DFT results

compound  space group  system  functional  result
tetragonal PdFe2MnTi4  P4/mmm, No. 123  -  DFT (r2SCAN)  density of states within about 0.4 eV of the Fermi level 0.500 states/eV per atom
monoclinic PtCoGe2  P21/m, No. 11  neutral Ge monovacancy (V_{Ge}) (6-fold site), 32-atom simulation cell  DFT (PBEsol)  density of states within about 0.4 eV of the Fermi level 0.475 states/eV per atom
trigonal Pt3TaS4Se4  P3m1, No. 156  neutral Se monovacancy (V_{Se}) (site 4 of 4), 36-atom simulation cell  HSE06+D3(BJ)  density of states within about 0.4 eV of the Fermi level 0.258 states/eV per atom
ZrPd2Si2  I4/mmm  neutral N interstitial, 25-atom cell  DFT (r2SCAN)  density of states within about 0.4 eV of the Fermi level 0.414 states/eV per atom
trigonal VTi9Si6  P312, No. 149  neutral Ti monovacancy (v_{Ti}) (site 2 of 4), 32-atom simulation cell  DFT (r2SCAN)  density of states within about 0.4 eV of the Fermi level 0.634 states/eV per atom
Au5Cu3  P4/mmm  Ag substituting for Cu (site 1 of 2), 8.33% Ag  rev-vdW-DF2  density of states within about 0.4 eV of the Fermi level 0.293 states/eV per atom
Ba3In2Ge2  Immm  -  hybrid DFT (HSE06)  density of states within about 0.4 eV of the Fermi level 0.327 states/eV per atom
orthorhombic PtCaSb  Pnma, No. 62  As-for-Sb substitution (As_{Sb}), doped with 25% arsenic  HISS  density of states within about 0.4 eV of the Fermi level 0.321 states/eV per atom
tetragonal Ni2CoMn  P4/mmm, No. 123  -  vdW-DF2  density of states within about 0.4 eV of the Fermi level 1.314 states/eV per atom; spin polarisation near the Fermi level 24.18 %; largest spin moment on one atom 2.514 μB
monoclinic Pd5Ca6  C2/m, No. 12  Pt-for-Pd substitution (Pt_{Pd}) (site 1 of 3), 1/15 substitution  DFT (PBEsol)  density of states within about 0.4 eV of the Fermi level 0.382 states/eV per atom
rhombohedral Ti8C4N  R-3m, No. 166  -  DFT (PBEsol)  density of states within about 0.4 eV of the Fermi level 0.453 states/eV per atom
trigonal VZr6Sb2  P31m, No. 157  neutral H interstitial (H_{i}), 27-atom simulation cell  DFT (r2SCAN)  density of states within about 0.4 eV of the Fermi level 0.794 states/eV per atom
fcc Ir  Fm-3m  -  DFT (PBEsol)  density of states within about 0.4 eV of the Fermi level 0.934 states/eV per atom
hexagonal PtPdGe  P63mc, No. 186  -  optPBE-vdW  density of states within about 0.4 eV of the Fermi level 0.342 states/eV per atom
tetragonal Ga3Au4La2Sb  P-4m2, No. 115  neutral La monovacancy (V_{La}), 30-atom simulation cell  DFT (PBEsol)  density of states within about 0.4 eV of the Fermi level 0.511 states/eV per atom
tetragonal GaRh2LaGe  I4mm, No. 107  In-for-Ga substitution (In_{Ga}), 1/5 substitution  r2SCAN+SOC  density of states within about 0.4 eV of the Fermi level 0.481 states/eV per atom